{"compound": "a-Si-Ca-O-N (cation ratio Si:Ca = 77:23, N/(N+O) = 0.75)", "method": "r2SCAN with HSE06's shift", "remark": "a learned potential made the glass", "calculated Tauc gap [eV]": 4.75, "refractive index at 633 nm": 1.945}
{"compound": "amorphous titanium tellurium oxide (Te/(Ti+Te) = 0.25)", "method": "r2SCAN", "remark": "a learned potential made the glass", "static dielectric constant": 26.5}
{"compound": "amorphous Ge40Sb12Se48", "method": "r2SCAN+rVV10", "remark": "a learned potential made the glass", "density [g/cm³]": 4.895, "Young's modulus [GPa]": 28.7, "mean coordination": 2.95, "mean bond length [Å]": 2.518, "formation energy [eV/atom]": -0.110}
{"compound": "a-Hf-Zr-O (cation ratio Hf:Zr = 57:43)", "method": "r2SCAN+rVV10", "remark": "a learned potential made the glass", "density [g/cm³]": 7.845, "Young's modulus [GPa]": 153, "mean coordination of the cations": 6.59, "mean bond length [Å]": 2.121, "formation energy [eV/atom]": -3.71}
{"compound": "a-Al0.5Si0.3Y0.2Ox", "method": "r2SCAN+rVV10", "remark": "a learned potential made the glass", "density [g/cm³]": 3.279, "Young's modulus [GPa]": 101, "mean coordination of the cations": 4.66, "mean bond length [Å]": 1.895, "formation energy [eV/atom]": -3.26}
{"compound": "a-Al-La-Hf-Zr-O-N (cation ratio Al:La:Hf:Zr = 60:28:6:6, N/(N+O) = 0.44)", "method": "r2SCAN", "remark": "a learned potential made the glass", "static dielectric constant": 16.7}
{"compound": "a-C:H (24 at.% H, 2.088 g/cc)", "method": "r2SCAN+rVV10", "remark": "a learned potential made the glass", "Young's modulus [GPa]": 207, "mean coordination": 3.22, "mean bond length [Å]": 1.456, "formation energy [eV/atom]": 0.344, "pressure [GPa]": 3.8}
{"compound": "a-Al0.63La0.16Si0.14Hf0.07Ox", "method": "r2SCAN", "remark": "a learned potential made the glass", "static dielectric constant": 11.8}
{"compound": "amorphous As40Se43Te17", "method": "r2SCAN+rVV10", "remark": "a learned potential made the glass", "density [g/cm³]": 4.688, "Young's modulus [GPa]": 15.9, "mean coordination": 2.41, "mean bond length [Å]": 2.489, "formation energy [eV/atom]": 0.00737}
{"compound": "a-Hf0.53Ta0.36Al0.11Ox", "method": "r2SCAN with HSE06's shift", "remark": "a learned potential made the glass", "calculated Tauc gap [eV]": 4.87, "refractive index at 633 nm": 2.055}
{"compound": "a-Ge–As–Te (27 at.% Ge, 5 at.% As and 68 at.% Te)", "method": "r2SCAN with HSE06's shift", "remark": "a learned potential made the glass", "refractive index at 1550 nm": 4.536}
{"compound": "a-Hf-La-Y-O-N (cation ratio Hf:La:Y = 70:23:7, N/(N+O) = 0.43)", "method": "r2SCAN", "remark": "a learned potential made the glass", "static dielectric constant": 24.8}
{"compound": "amorphous Al55Y36Si9 oxide", "method": "r2SCAN", "remark": "a learned potential made the glass", "formation energy [eV/atom]": -3.358}
{"compound": "a-Ti0.48Ta0.39Nb0.13Ox", "method": "r2SCAN with HSE06's shift", "remark": "a learned potential made the glass", "calculated Tauc gap [eV]": 4.22, "refractive index at 633 nm": 2.262}
{"compound": "amorphous Ge31Ga11Se50S8", "method": "r2SCAN with HSE06's shift", "remark": "a learned potential made the glass; this method failed a lab check: Tauc gap, between like materials", "calculated Tauc gap [eV]": 1.44}
{"compound": "amorphous Al72Nb28 oxide", "method": "r2SCAN with HSE06's shift", "remark": "a learned potential made the glass", "calculated Tauc gap [eV]": 4.46, "refractive index at 633 nm": 1.885}
{"compound": "a-Hf0.53La0.26Ti0.12Si0.09Ox", "method": "r2SCAN+rVV10", "remark": "a learned potential made the glass", "density [g/cm³]": 7.424, "Young's modulus [GPa]": 119, "mean coordination of the cations": 6.30, "mean bond length [Å]": 2.186, "formation energy [eV/atom]": -3.65}
{"compound": "non-crystalline ITZO (Zn:In:Sn = 50:40:10)", "method": "r2SCAN+rVV10", "remark": "a learned potential made the glass", "density [g/cm³]": 6.284, "Young's modulus [GPa]": 98.7, "mean coordination of the cations": 4.92, "mean bond length [Å]": 2.073, "formation energy [eV/atom]": -1.67}
{"compound": "amorphous Al71Zr22Ti7 oxide", "method": "r2SCAN+rVV10", "remark": "a learned potential made the glass", "density [g/cm³]": 3.805, "Young's modulus [GPa]": 140, "mean coordination of the cations": 5.05, "mean bond length [Å]": 1.908, "formation energy [eV/atom]": -3.32}
{"compound": "amorphous La37Hf34Al29 oxide", "method": "r2SCAN", "remark": "a learned potential made the glass", "static dielectric constant": 18.6}
{"compound": "a-B-Si-La-O-N (cation ratio B:Si:La = 54:38:8, N/(N+O) = 0.24)", "method": "r2SCAN+rVV10", "remark": "a learned potential made the glass", "density [g/cm³]": 2.599, "Young's modulus [GPa]": 69.6, "mean coordination of the cations": 3.67, "mean bond length [Å]": 1.676, "formation energy [eV/atom]": -2.32}
{"compound": "a-As–Sb–Se–S (37 at.% As, 29 at.% Sb, 28 at.% Se and 6 at.% S)", "method": "r2SCAN with HSE06's shift", "remark": "a learned potential made the glass", "refractive index at 1550 nm": 3.980}
{"compound": "amorphous Si68Al26B6 oxynitride with 18% N", "method": "r2SCAN with HSE06's shift", "remark": "a learned potential made the glass", "calculated Tauc gap [eV]": 5.86, "refractive index at 633 nm": 1.622}
{"compound": "a-As–Te–Se (29 at.% As, 40 at.% Te and 31 at.% Se)", "method": "r2SCAN with HSE06's shift", "remark": "a learned potential made the glass", "refractive index at 1550 nm": 3.876}